When a Ta_{In} center in double perovskite barium indium tantalate is calculated with HSE06, the ε(-2/-1) − E_v is 5.53 eV, the E_c − ε(-2/-1) is 0.35 eV, the ε(-3/-2) − E_v is 5.58 eV, the E_c − ε(-3/-2) is 0.30 eV, the ε(-4/-3) − E_v is 5.65 eV and the E_c − ε(-4/-3) is 0.23 eV.
We ran PBE0 on V_{Al}-Ca_{Al} in aluminum nitride (remark: Ca_Al–v_Al(-4) may not be converged; Ca_Al–v_Al can rearrange into a lower defect) and found that its ε(-4/-3) − E_v is 3.57 eV.
We ran r2SCAN+rVV10 with HSE06 band edges on Li on Zn's site in Zn5Te4S (Imm2) (site 2a at 0 0 0) and found that its ε(-1/0) − E_v is 0.05 eV and its E_c − ε(-1/0) is 1.92 eV.
When Zn on Cu's site in CuZn2AlSe4 (I-42m) is calculated with r2SCAN with HSE06 band edges, the ε(0/+1) − E_v is 2.21 eV and the E_c − ε(0/+1) is 0.02 eV.
When a Caᵢ center in orthorhombic LiCa₇Ge₃H₃ (Pnma) is calculated with DD-RSH-CAM (remark: further charges may be stable), the ε(+1/+2) − E_v is 1.19 eV, the E_c − ε(+1/+2) is 0.05 eV, the ε(0/+1) − E_v is 1.23 eV and the E_c − ε(0/+1) is 0.01 eV.
When a Ti_{Ta} center in orthorhombic bismuth tantalate is calculated with r2SCAN with HSE06 band edges (remark: further charges may be stable), the ε(-1/+2) − E_v is 1.02 eV and the E_c − ε(-1/+2) is 3.43 eV.
We ran r2SCAN with HSE06 band edges on a Hᵢ center in trigonal Ba₅Pt₂O₉ (P321) and found that its ε(0/+1) − E_v is 2.10 eV, its E_c − ε(0/+1) is 1.57 eV, its ε(-1/0) − E_v is 2.11 eV and its E_c − ε(-1/0) is 1.56 eV.
We ran DD-RSH-CAM on a Ta_{Lu} center in M'-type lutetium tantalate and found that its ε(+1/+2) − E_v is 4.60 eV, its E_c − ε(+1/+2) is 2.35 eV, its ε(0/+1) − E_v is 5.57 eV, its E_c − ε(0/+1) is 1.38 eV, its ε(-1/0) − E_v is 5.89 eV and its E_c − ε(-1/0) is 1.06 eV.
We ran r2SCAN+rVV10 with HSE06 band edges on Br on Te's site in SiAsTe3 (R-3) (remark: further charges may be stable) and found that its ε(-3/+1) − E_v is 0.53 eV and its E_c − ε(-3/+1) is 0.50 eV.
When a W_{V} center in rhombohedral barium orthovanadate (R3̄m) is calculated with r2SCAN with HSE06 band edges, the ε(0/+1) − E_v is 4.32 eV and the E_c − ε(0/+1) is 1.06 eV.
We ran DD-RSH-CAM on a V_{Se} center in trigonal Mg₅Te₄Se (P3m1) (Wyckoff site 1b, x = 1/3, y = 2/3, z = 0.02) and found that its ε(0/+2) − E_v is 2.26 eV and its E_c − ε(0/+2) is 1.13 eV.
We ran HSE06 on a Ti_{Ta} center in orthorhombic scandium tantalate (Pnc2) and found that its ε(+1/+2) − E_v is 0.52 eV, its E_c − ε(+1/+2) is 4.72 eV, its ε(0/+1) − E_v is 0.96 eV, its E_c − ε(0/+1) is 4.28 eV, its ε(-1/0) − E_v is 1.09 eV and its E_c − ε(-1/0) is 4.15 eV.
When a Li_{Sr} center in monoclinic Sr₂CaWO₆ (P2₁/c) is calculated with r2SCAN with HSE06 band edges, the ε(-1/0) − E_v is 1.33 eV and the E_c − ε(-1/0) is 3.30 eV.
When a V_{O} center in monoclinic Ca₄Al₂Si₂O₁₁ (C2) (direct coordinates 0.22 0.23 0.99, Wyckoff symbol 4c) is calculated with DD-RSH-CAM (remark: further charges may be stable), the ε(+1/+2) − E_v is 4.97 eV, the E_c − ε(+1/+2) is 3.41 eV, the ε(0/+1) − E_v is 5.49 eV and the E_c − ε(0/+1) is 2.89 eV.
We ran HSE06 on a Hᵢ center in chalcopyrite BeSnP₂ and found that its ε(-1/+1) − E_v is 1.20 eV and its E_c − ε(-1/+1) is 0.44 eV.
When a Moᵢ center in rhombohedral yttrium oxyfluoride (R3̄m) is calculated with DD-RSH-CAM (remark: further charges may be stable), the ε(+5/+6) − E_v is 1.54 eV, the E_c − ε(+5/+6) is 6.99 eV, the ε(+4/+5) − E_v is 2.15 eV, the E_c − ε(+4/+5) is 6.39 eV, the ε(+3/+4) − E_v is 3.21 eV and the E_c − ε(+3/+4) is 5.32 eV.
When a Si_{B} center in hexagonal Ba₃(BO₃)P (P6₃/mmc) is calculated with r2SCAN with HSE06 band edges, the ε(-1/0) − E_v is 1.10 eV and the E_c − ε(-1/0) is 1.17 eV.
We ran r2SCAN with HSE06 band edges on a Zn_{Si} center in chalcopyrite zinc silicon arsenide (I4̄2d) and found that its ε(-1/0) − E_v is 0.13 eV, its E_c − ε(-1/0) is 1.64 eV, its ε(-2/-1) − E_v is 0.44 eV and its E_c − ε(-2/-1) is 1.32 eV.
When Se vacancy in Cu2InAlSe4 (I-4) is calculated with DD-RSH-CAM, the ε(0/+2) − E_v is 0.53 eV and the E_c − ε(0/+2) is 1.50 eV.
We ran r2SCAN with HSE06 band edges on a Si_{As} center in tetragonal MgAs₂ (I4₁22) and found that its ε(0/+1) − E_v is 0.42 eV, its E_c − ε(0/+1) is 1.07 eV, its ε(-1/0) − E_v is 0.65 eV and its E_c − ε(-1/0) is 0.84 eV.
When a Geᵢ center in clinopyroxene magnesium metagermanate (C2/c) is calculated with DD-RSH-CAM (remark: further charges may be stable), the ε(+2/+4) − E_v is 3.15 eV, the E_c − ε(+2/+4) is 3.48 eV, the ε(0/+2) − E_v is 4.67 eV and the E_c − ε(0/+2) is 1.97 eV.
We ran r2SCAN with HSE06 band edges on a V_{Mg} center in olivine-type magnesium thioaluminate (remark: further charges may be stable) and found that its ε(+2/+4) − E_v is 0.34 eV, its E_c − ε(+2/+4) is 3.72 eV, its ε(0/+2) − E_v is 1.01 eV, its E_c − ε(0/+2) is 3.05 eV, its ε(-2/-1) − E_v is 1.51 eV and its E_c − ε(-2/-1) is 2.55 eV.
We ran r2SCAN with HSE06 band edges on C on N's site in Ca5Si2N6 (C2/m) (site 4i at 0.36 0 0.07) and found that its ε(0/+1) − E_v is 0.34 eV, its E_c − ε(0/+1) is 3.38 eV, its ε(-1/0) − E_v is 1.49 eV and its E_c − ε(-1/0) is 2.23 eV.
We ran r2SCAN+rVV10 with HSE06 band edges on an O_{Sb} center in trigonal SrZn₂Sb₂ (P3̄m1) and found that its ε(-1/0) − E_v is 0.01 eV and its E_c − ε(-1/0) is 0.36 eV.